DFT results

When the binding of C3H2O4²⁻ to [In(C3H2O4)(H2O)4]⁺ in water to give [In(C3H2O4)2(H2O)2]⁻ and 2 H2O (ligand, in any protonation state: malonate) is calculated with LC-ωPBE-D3(BJ)/SMD//B3LYP-D4 with no outer waters (remark: the same calculation in ωB97M-V/SMD missed its lab check; the method's mean absolute error on like measurements is 8.8 log units; a structure keeps a stray imaginary mode), the log K for binding at 25 °C is 18.2.

We ran HSE06-D3(BJ)//r²SCAN+rVV10 on the reaction H2 → H* + H* on Cu2O(100) with 5.6 bridging OH per 100 Å² (model for the native oxide on copper) (1.43 nm² cell) (remark: r2SCAN+rVV10 missed its lab check on barriers; a higher saddle may lie on the way; a lower path may exist) and found that its activation energy from the adsorbed state is 1.58 eV and its saddle-point energy relative to the isolated reactants is 1.48 eV.

When an O atom (neighbours Ga at 1.95 Å (which has 4 O), In at 2.22 Å (5 O), In at 2.25 Å (6 O), In at 2.47 Å (5 O); 3.87 Å from the defect) at interstitial H (charge -1; as H on metal; nearest metals Ga at 1.5 Å, Ga at 1.9 Å, Ga at 3.1 Å, Ga at 3.6 Å and In at 3.8 Å) in amorphous In-Ga-Zn oxide (In:Ga:Zn = 2:3:1) is calculated with r²SCAN ΔSCF (remark: not checked against measurements; a learned potential made the glass; usually not the lowest form at this charge; includes a lasting rearrangement of the glass; without the cell's charged background, about 0.2 eV higher per unit of positive charge), the O 1s core-level shift (CLS) from the mean O binding energy in the pristine film is -0.28 eV.

We ran HSE on silicon-site antimony in sinoite (disilicon dinitride oxide) (in its lowest form at each charge) (remark: not checked against measurements) and found that its lowest principal value of the defect elastic dipole, q = +1, Fermi energy at the valence-band maximum (expansion positive) is 4.8 eV, its middle principal elastic dipole moment at charge +1, Fermi level at VBM (sign convention: positive expands the crystal) is 6.3 eV and its most positive principal value of the elastic dipole tensor for charge state +1, Fermi level pinned at the VBM (positive for an expansive defect) is 7.9 eV.

When boron-site arsenic in zinc-blende boron phosphide (charge +2) is calculated with r²SCAN, the As displacement from the ideal lattice site is 0.01 Å.

We ran r²SCAN+rVV10//rev-vdW-DF2 on the reaction RuCp2* + O* → Ru(cyclo[CCHCHCHCH])(Cp)* + OH* on Ru(10-15) (remark: this method puts whole depositions too far uphill) and found that its energy change of the surface reaction, each species adsorbed on its own is -0.79 eV.

When Ga-doped zinc-blende Al0.67Sc0.33N (8.33% of cations replaced) (stress-free, one quasi-random Al28Sc16Ga4N48 cell) is calculated with r²SCAN+rVV10, the V/N_cation is 23.41 Å³.

We ran HSE06 on r²SCAN+rVV10 geometries on zb-AlN:Ca,Ge with Ca on 12.5% and Ge on 12.5% of cation sites (stress-free, one quasi-random Al36Ca6Ge6N48 cell) (remark: not checked against measurements) and found that its E_VBM − E_VBM(wurtzite), aligned at the anions is -0.23 eV and its CBO with respect to the wurtzite phase (anion-aligned, positive if higher than in wurtzite) is 0.05 eV.

We ran HSE06-D3(BJ)//r²SCAN+rVV10 with a ωB97M-V cluster correction on the etch step (*Si)2(*SiH)Si(NH2) + H2O(g) + H2O(g) → (*Si)2(*SiH)Si(OH) + H2O(g) + NH3(g) (H2O replacing NH2, with a second H2O as the proton's relay) on slab of Si(100)-(2×1) with one NH2 and one H bonded to every dimer, NH2 lining one side of the row and H the other (1.18 nm² cell) (remark: not checked against measurements) and found that its pre-reaction coadsorption energy of the two molecules (negative values indicate binding) is -1.07 eV, its reaction energy ΔEr (free reactants → free products) is -0.41 eV, its energy of the adsorbed products relative to the separated reactants is -1.05 eV and its ΔE for desorbing both volatile reaction products is 0.64 eV.

We ran transition-state theory on r²SCAN+rVV10 on the reaction [CH3O3S]* + MoCl5 → Cl* + [CH3O3S]MoCl4 at a full inhibitor layer of methanesulfonic acid (bound by MeSO3H + OH* → CH3SO3* + H2O; 3.4 per nm²) on amorphous SiO2 with 4.1 OH per nm² (1.45 nm² cell, gas at 10 Pa) (remark: not checked against measurements; a structure isn't fully relaxed; from a constrained structure, not a true saddle; one patch of a glass that a learned potential made; the slab has a lower form; with estimated vibrations) and found that its lg(r_net / s⁻¹) per site, competing pathways excluded, T = 250 °C is -5.1, its lg(r_net / s⁻¹) per site, competing pathways excluded, T = 400 °C is -4.1 and its lg(r_net / s⁻¹) per site, competing pathways excluded, T = 550 °C is -3.4.

We ran GGA-PBEsol on silicon-site indium in β-silicon nitride (charge -3, In relaxed off the site, like an interstitial beside a vacancy) (remark: its small supercell probably lowers the symmetry) and found that its on-site force constant of In along the softest direction is 6.4 eV/Å², its middle eigenvalue of the on-site force-constant matrix of In is 8.2 eV/Å² and its maximum principal value of the onsite force-constant tensor Φii of the indium atom is 17.1 eV/Å².

When an extra Ta atom in amorphous Ti42C17N41 (relaxed from the largest voids, mean over sites) is calculated with PBEsol on r²SCAN geometries (remark: the same calculation in r2SCAN missed its lab check; a learned potential made the glass; some hops don't start from their lowest state; single hops understate the barrier to diffusion), the smallest single-jump activation barrier is 1.09 eV and the E_sol at the saddle point of the easiest hop, referenced to bulk Ta is 0.26 eV.